Simulation summary

GeBi3SbS7 in P3m1 by WC => hole eff. mass (directional harmonic avg.) 0.392 mₑ
trigonal PbSnS2 in P3m1, #156 by r2SCAN+rVV10 => hole eff. mass (directional harmonic avg.) 0.259 mₑ
InGaO3 II, (0001) biaxial strain, ε = +1% by mBJ => hole eff. mass (directional harmonic avg.) 1.886 mₑ
pyrochlore In2Ge2O7 by PBEsol+D3(BJ) => hole eff. mass (directional harmonic avg.) 1.757 mₑ
Cu2GaAlO4 in P-3m1 by PBEsol (remark: doubtful) => hole eff. mass (directional harmonic avg.) 7.321 mₑ
monoclinic Sc2AsN in Cm, #8 by PBEsol => hole eff. mass (directional harmonic avg.) 0.482 mₑ
ZrSiC2 in P63mc by PBEsol => hole eff. mass (directional harmonic avg.) 0.730 mₑ
cubic KCdCl3 in Pm-3m, #221 by optB88-vdW (remark: doubtful) => hole eff. mass (directional harmonic avg.) 0.646 mₑ
trigonal MgCdZn4O6 in P3m1, #156 by PBE => hole eff. mass (directional harmonic avg.) 0.647 mₑ
Ga2CS in R3m, -2% uniaxial strain along [0001] by MS2 => hole eff. mass (directional harmonic avg.) 0.280 mₑ, strain energy Es 3.360 meV atom⁻¹, σ (uniaxial, tension positive) -3.143 GPa
hexagonal GaBNP in P-6m2, #187, (0001) biaxial strain, ε = +1% by r2SCAN+rVV10 => hole eff. mass (directional harmonic avg.) 0.278 mₑ
rhombohedral ordered AlP0.2As0.8 in R3m, #160 by RPBE => hole eff. mass (directional harmonic avg.) 0.288 mₑ
Zn2STe in R3m by RPBE => hole eff. mass (directional harmonic avg.) 0.212 mₑ, shear modulus (VRH average) 22.78 GPa, Hill-averaged Young's modulus 59.23 GPa, elastic stiffness coefficient c11 82.81 GPa, elastic stiffness coefficient c12 32.46 GPa
trigonal GeBi2Sb2Te7 in P3m1, #156 by GLLB-SC => hole eff. mass (directional harmonic avg.) 0.072 mₑ
orthorhombic YTlOSe in Pmm2, #25, (010) biaxial strain, ε = +0.8% by PBE => hole eff. mass (directional harmonic avg.) 0.580 mₑ, strain energy Es 0.658 meV atom⁻¹, mean biaxial stress (tension positive) 0.477 GPa
orthorhombic Sc2InGaN4 in Pmm2, #25, (001) biaxial strain, ε = +1% by SCAN => hole eff. mass (directional harmonic avg.) 0.613 mₑ
tetragonal MgSnS2 in P4/nmm, #129, at 6 GPa by LDA (remark: doubtful: the gap is so narrow that the bands may be inverted) => hole eff. mass (directional harmonic avg.) 0.644 mₑ
MgZnO2 in R-3m, +0.75% biaxial strain in the (0001) plane by PBE => hole eff. mass (directional harmonic avg.) 1.174 mₑ, strain energy Es 1.040 meV atom⁻¹, mean biaxial stress (tension positive) 2.471 GPa
tetragonal LuVS4 in I41/amd, #141, uniaxial [110] strain of -3% by r2SCAN => hole eff. mass (directional harmonic avg.) 1.231 mₑ, strain energy Es 1.978 meV atom⁻¹, σ (uniaxial, tension positive) -0.857 GPa
cubic KZnF3, ε = +2% along [001], all other strain components zero by PBE (remark: doubtful) => hole eff. mass (directional harmonic avg.) 1.117 mₑ
monoclinic SrYbMg4Sb4 in P2/m, #10 by PBEsol (remark: 4f levels left out) => hole eff. mass (directional harmonic avg.) 0.194 mₑ
tetragonal NaAlTe2 in I4/mcm, #140, at 1 GPa by PBE (remark: doubtful) => hole eff. mass (directional harmonic avg.) 0.663 mₑ
tetragonal BaSrTi2O6 in I4mm, #107, (001) biaxial strain, ε = +1.2% by GLLB-SC (remark: doubtful) => hole eff. mass (directional harmonic avg.) 1.497 mₑ
orthorhombic Sc3TaO7 in C2221, #20, +2% (001) biaxial strain, out-of-plane dimension fixed by PBE => hole eff. mass (directional harmonic avg.) 1.551 mₑ, strain energy Es 8.462 meV atom⁻¹, mean biaxial stress (tension positive) 5.794 GPa
monoclinic ordered ZnSe0.5Te0.5 in Pm, #6 by SCAN => hole eff. mass (directional harmonic avg.) 0.236 mₑ
rhombohedral PbCd4SeTe4 in R3m, #160 by LDA => hole eff. mass (directional harmonic avg.) 0.312 mₑ
orthorhombic Zn3SSeTe in Imm2, #44 by r2SCAN => hole eff. mass (directional harmonic avg.) 0.290 mₑ
orthorhombic ordered Sc0.75Al0.25N in Cmmm, #65, +1.6% (001) biaxial strain, out-of-plane dimension fixed by PBEsol (remark: doubtful: the gap is so narrow that the bands may be inverted) => hole eff. mass (directional harmonic avg.) 0.298 mₑ
smithsonite (ZnCO3) in R-3c, #167, (10-10) biaxial strain, ε = +1.5% by PBE => hole eff. mass (directional harmonic avg.) 1.674 mₑ, strain energy Es 2.232 meV atom⁻¹, mean biaxial stress (tension positive) 2.621 GPa
tetragonal Pb2AlNbO6 in P4/mmm, #123 by PBEsol => hole eff. mass (directional harmonic avg.) 0.465 mₑ
monoclinic TaVO5 in P21/m, #11 by PBE+D3(BJ) (remark: doubtful: the cell's symmetry or starting geometry may have kept it from a lower structure) => hole eff. mass (directional harmonic avg.) 2.624 mₑ
MgSnO2 in Imma, -2.4% uniaxial strain along [010] by PBE+D3(BJ) => hole eff. mass (directional harmonic avg.) 0.486 mₑ, strain energy Es 6.472 meV atom⁻¹, σ (uniaxial, tension positive) -5.208 GPa